Calculated properties

| Crystal | Symmetry | Functional | Remark | E_form [eV per atom] |
|---|---|---|---|---|
| tetragonal LaVO4 | I41/amd | HSE06 | - | -3.21 |
| intermetallic YNiAl2 | Cmcm | MACE-MPA-0 (machine-learned potential) | - | -0.65 |
| intermetallic Sc5Ru4Pt | P4/mmm | HSE06 | doubtful: it includes the strain energy of another functional's geometry | -0.90 |
| intermetallic Co4ZnGa3 | R-3m | PBEsol | - | -0.29 |
| hafnium niobium carbide HfNbC | Cm | vdW-DF2 | - | -0.57 |
| intermetallic TaNbSn | I4mm | r2SCAN | - | -0.11 |
| Rb2NbBr2I4 | C2/m | vdW-DF3-opt2 | doubtful: it includes the strain energy of another functional's geometry | -1.36 |
| S2 Te4 Zr3 | P3m1 | HSE06+D3(BJ) | - | -1.31 |